CuAlCOCl4 [P-1], [100] axis strained uniaxially by +1% by ωB97X (remark: doubtful: the cell may not be fully relaxed) => theoretical energy gap 10.82 eV
Ge4Si [I4/mmm] by BLYP => cell volume per atom 22.5 A^3/atom